Computed values

r2SCAN+rVV10 predicts that a surface Ti atom (bonded to 5 N, and to Si of the adsorbate; level with the adsorbate-free surface's top heavy atom) beside reacted SiMe2Cl2 (split into C2H6ClSi (on Ti) and Cl (on Ti)) on pristine TiN(100) (coverage 0.86 per nm²) (remark: other products may be lower) has a min. Ti-N bond distance of 2.11 Å, a Ti-N bond length (max) of 2.14 Å and a bond length between surface Ti and adsorbate Si of 2.62 Å.